## non-crystalline SiO₂ with 4.1 surface OH groups per square nanometer, bis(2,4-dimethylpentadienyl)ruthenium adsorbed on a full inhibitor layer of (dimethylamino)trimethylsilane (bound by SiMe3(NMe2) + H* → SiC3H9* + C2H7N; 2.8 per nm²), less one molecule per cell,, 1.45 nm² cell
transition-state theory on r²SCAN+rVV10 results
remark: not checked against measurements; one patch of a glass that a learned potential made; the slab has a lower form; with estimated vibrations
Arrhenius Ea for molecular desorption at 250 °C: 0.64 eV
log10 of the pre-exponential for desorption of the adsorbed molecule without reaction, in s⁻¹, at 250 °C: 18.9
log10 of the molecular desorption rate constant in s⁻¹ at 150 °C: 11.3
log10 of the molecular desorption rate constant in s⁻¹ at 250 °C: 12.8

## amorphous HfO2 with 6.7 OH per nm², MoCl5 adsorbed on a full inhibitor layer of ethanol (bound by EtOH + OH* → C2H5O* + H2O; 5.9 per nm²), 1.19 nm² cell
transition-state theory on rev-vdW-DF2//r²SCAN+rVV10 results
remark: not checked against measurements; one patch of a glass that a learned potential made; with estimated vibrations
Arrhenius Ea for molecular desorption at 400 °C: 0.48 eV
log10 of the molecular desorption rate constant in s⁻¹ at 250 °C: 11.9
log10 of the molecular desorption rate constant in s⁻¹ at 400 °C: 13.0

## clean W(110), H2O adsorbed on a full inhibitor layer of aniline (bound by aniline → C6H6N* + ½ H2; 2.0 per nm²), 1.48 nm² cell
transition-state theory on r²SCAN+rVV10 results
remark: this method missed its lab check on layers' densities and losses; includes a rearrangement of the surface
Arrhenius Ea for molecular desorption at 250 °C: 0.70 eV
log10 of the pre-exponential for desorption of the adsorbed molecule without reaction, in s⁻¹, at 250 °C: 15.9
log10 of the molecular desorption rate constant in s⁻¹ at 150 °C: 7.6
log10 of the molecular desorption rate constant in s⁻¹ at 250 °C: 9.2
log10 of the molecular desorption rate constant in s⁻¹ at 350 °C: 10.2
log10 of the molecular desorption rate constant in s⁻¹ at 450 °C: 11.0

## bare TiN(100) slab, MoO2Cl2 adsorbed on a full inhibitor layer of acetylacetone (enol) (bound by Hacac → C5H7O2* + ½ H2; 3.4 per nm²), less one molecule per cell,, 1.78 nm² cell
transition-state theory on optB88-vdW//r²SCAN+rVV10 results
remark: not checked against measurements; it binds more strongly between the inhibitors; the adsorbed precursor is ionized, so this holds only at about one per cell; with estimated vibrations
Arrhenius Ea for molecular desorption at 400 °C: 0.92 eV
log10 of the molecular desorption rate constant in s⁻¹ at 250 °C: 7.5
log10 of the molecular desorption rate constant in s⁻¹ at 400 °C: 9.5
log10 of the molecular desorption rate constant in s⁻¹ at 550 °C: 10.7

## β-Si3N4(0001) with 6.0 OH and 6.0 NH per nm², pyridine adsorbed, 1.50 nm² cell
transition-state theory on HSE06-D3(BJ)//r²SCAN+rVV10 results
remark: not checked against measurements; the slab has a lower form
Arrhenius Ea for molecular desorption at 250 °C: 0.73 eV
log10 of the molecular desorption rate constant in s⁻¹ at 150 °C: 7.6
log10 of the molecular desorption rate constant in s⁻¹ at 250 °C: 9.3
log10 of the molecular desorption rate constant in s⁻¹ at 350 °C: 10.4
log10 of the molecular desorption rate constant in s⁻¹ at 450 °C: 11.2

## amorphous TiO2 with 4.1 OH per nm², tetrakis(dimethylamido)hafnium adsorbed on a full inhibitor layer of butanethiol (bound by BuSH + OH* → C4H9S* + H2O; 2.7 per nm²), less one molecule per cell,, 1.46 nm² cell
transition-state theory on rev-vdW-DF2//r²SCAN+rVV10 results
remark: not checked against measurements; one patch of a glass that a learned potential made; with estimated vibrations
Arrhenius Ea for molecular desorption at 250 °C: 1.58 eV
log10 of the molecular desorption rate constant in s⁻¹ at 150 °C: 4.2
log10 of the molecular desorption rate constant in s⁻¹ at 250 °C: 7.8
log10 of the molecular desorption rate constant in s⁻¹ at 350 °C: 10.2

## clean Mo(110), MoOCl4 adsorbed on a full inhibitor layer of 3-hexyne (bound by hexyne → C6H9* + ½ H2; 3.3 per nm²), less one molecule per cell,, 1.54 nm² cell
transition-state theory on r²SCAN+rVV10 results
remark: not checked against measurements; with estimated vibrations
Arrhenius Ea for molecular desorption at 400 °C: 4.70 eV
log10 of the pre-exponential for desorption of the adsorbed molecule without reaction, in s⁻¹, at 400 °C: 17.6
log10 of the molecular desorption rate constant in s⁻¹ at 250 °C: -27.8
log10 of the molecular desorption rate constant in s⁻¹ at 400 °C: -17.6
log10 of the molecular desorption rate constant in s⁻¹ at 550 °C: -11.2

## non-crystalline Al₂O₃ with 7.2 surface OH groups per square nanometer, thiophene adsorbed, 1.11 nm² cell
transition-state theory on optB88-vdW//r²SCAN+rVV10 results
remark: not checked against measurements; includes a surface proton's move; one patch of a glass that a learned potential made; the slab has a lower form
Arrhenius Ea for molecular desorption at 250 °C: 0.68 eV
log10 of the molecular desorption rate constant in s⁻¹ at 150 °C: 7.8
log10 of the molecular desorption rate constant in s⁻¹ at 250 °C: 9.4
log10 of the molecular desorption rate constant in s⁻¹ at 350 °C: 10.4
log10 of the molecular desorption rate constant in s⁻¹ at 450 °C: 11.2

## AlN(0001) slab in which three of every four top aluminum atoms carry NH₂ and the fourth carries NH₃, HfI4 adsorbed, 1.00 nm² cell
transition-state theory on optB88-vdW//r²SCAN+rVV10 results
remark: not checked against measurements; the polar slab has an unscreened field
Arrhenius Ea for molecular desorption at 250 °C: 1.42 eV
log10 of the molecular desorption rate constant in s⁻¹ at 150 °C: 2.5
log10 of the molecular desorption rate constant in s⁻¹ at 250 °C: 5.7
log10 of the molecular desorption rate constant in s⁻¹ at 350 °C: 7.9
log10 of the molecular desorption rate constant in s⁻¹ at 450 °C: 9.5

## bare Ru(0001), HfCl4 adsorbed on a full inhibitor layer of hexafluoroacetylacetone (enol) (bound by Hhfac → C5HO2F6* + ½ H2; 2.5 per nm²), less one molecule per cell,, 1.57 nm² cell
transition-state theory on optB88-vdW//r²SCAN+rVV10 results
remark: not checked against measurements; with estimated vibrations
Arrhenius Ea for molecular desorption at 250 °C: 2.33 eV
log10 of the molecular desorption rate constant in s⁻¹ at 150 °C: -10.2
log10 of the molecular desorption rate constant in s⁻¹ at 250 °C: -4.9
log10 of the molecular desorption rate constant in s⁻¹ at 350 °C: -1.3

## model native oxide of W: a-WO₃, 4.1 OH nm⁻², dimethylbis(methylcyclopentadienyl)hafnium adsorbed, 1.46 nm² cell
transition-state theory on rev-vdW-DF2//r²SCAN+rVV10 results
remark: not checked against measurements; one patch of a glass that a learned potential made
Arrhenius Ea for molecular desorption at 250 °C: 0.75 eV
log10 of the molecular desorption rate constant in s⁻¹ at 150 °C: 8.7
log10 of the molecular desorption rate constant in s⁻¹ at 250 °C: 10.5
log10 of the molecular desorption rate constant in s⁻¹ at 350 °C: 11.6
log10 of the molecular desorption rate constant in s⁻¹ at 450 °C: 12.4

## hydroxylated monoclinic ZrO2(-111), with 4.5 bridging OH per nm², bis(ethylcyclopentadienyl)ruthenium adsorbed on a full inhibitor layer of butylphosphonic acid (bound by BuPO3H2 + OH* → PC4H10O3* + H2O; 4.5 per nm²), less one molecule per cell,, 1.33 nm² cell
transition-state theory on HSE06-D3(BJ)//r²SCAN+rVV10 results
remark: not checked against measurements; the reference layer relaxed to a lower form; with estimated vibrations
Arrhenius Ea for molecular desorption at 250 °C: 0.86 eV
log10 of the molecular desorption rate constant in s⁻¹ at 150 °C: 8.0
log10 of the molecular desorption rate constant in s⁻¹ at 250 °C: 10.0
log10 of the molecular desorption rate constant in s⁻¹ at 350 °C: 11.3

## non-crystalline Ta₂O₅ with 4.7 surface OH groups per square nanometer, HfCl4 adsorbed on a full inhibitor layer of acetylacetone (enol) (bound by Hacac + OH* → C5H7O2* + H2O; 3.1 per nm²), 1.27 nm² cell
transition-state theory on r²SCAN+rVV10 results
remark: not checked against measurements; one patch of a glass that a learned potential made; the slab has a lower form; with estimated vibrations
Arrhenius Ea for molecular desorption at 250 °C: 1.87 eV
log10 of the pre-exponential for desorption of the adsorbed molecule without reaction, in s⁻¹, at 250 °C: 17.9
log10 of the molecular desorption rate constant in s⁻¹ at 150 °C: -4.5
log10 of the molecular desorption rate constant in s⁻¹ at 250 °C: -0.2
log10 of the molecular desorption rate constant in s⁻¹ at 350 °C: 2.7

## clean Pt(111), MoO2Cl2 adsorbed on a full inhibitor layer of ethanol (bound by EtOH → C2H5O* + ½ H2; 4.2 per nm²), less one molecule per cell,, 1.67 nm² cell
transition-state theory on rev-vdW-DF2//r²SCAN+rVV10 results
remark: not checked against measurements; with estimated vibrations
Arrhenius Ea for molecular desorption at 400 °C: 0.63 eV
log10 of the molecular desorption rate constant in s⁻¹ at 250 °C: 10.8
log10 of the molecular desorption rate constant in s⁻¹ at 400 °C: 12.2
log10 of the molecular desorption rate constant in s⁻¹ at 550 °C: 13.0

## non-crystalline RuO₂ skin on Ru(0001) carrying 3.8 OH groups per nm² (native oxide of ruthenium, modelled), MoF6 adsorbed, 1.57 nm² cell
transition-state theory on optB88-vdW//r²SCAN+rVV10 results
remark: not checked against measurements; a structure isn't fully relaxed; its electronic state is in doubt; one patch of a glass that a learned potential made; the reference surface relaxed to a lower form
Arrhenius Ea for molecular desorption at 250 °C: 1.26 eV
log10 of the molecular desorption rate constant in s⁻¹ at 150 °C: 2.2
log10 of the molecular desorption rate constant in s⁻¹ at 250 °C: 5.1
log10 of the molecular desorption rate constant in s⁻¹ at 350 °C: 7.0
log10 of the molecular desorption rate constant in s⁻¹ at 450 °C: 8.4